First-principles data

| compound | system | theory | remark | result |
|---|---|---|---|---|
| clean (0001) surface of hexagonal La2O3 | surface O atom (bonded to 4 La; 0.8 Å below the adsorbate-free surface's top heavy atom) beside reacted XeF2 (split into Xe (on La) and 2 × F (on La)), coverage 0.83 per nm² | r2SCAN ΔSCF on r2SCAN+rVV10 geometries | its lab check passed, but had no case like this; the substrate's O line converged slowly; other products may be lower; a little less sure, as it converged slowly | O 1s CLS relative to the substrate component 0.14 eV; final-state component of the O 1s CLS (referenced to the substrate line) 0.18 eV |
| amorphous In-Ga-Zn oxide (In:Ga:Zn = 2:1:3) | O atom (bonded to 3 In and 1 Ga; 2.23 Å from the defect) at interstitial H (charge -1; as a hydroxyl; nearest metals Zn at 2.5 Å, Zn at 2.5 Å, In at 2.7 Å, Ga at 2.7 Å and Zn at 3.2 Å) | HSE06 on r2SCAN geometries | such values missed their lab check; a learned potential made the glass; it may ionize in a larger cell; metals trap two of the electrons, and in HSE06 such forms are almost never as stable as charge +1; the sign means little, as η is near 1 | NQCC C_Q for ¹⁷O 2.72 MHz |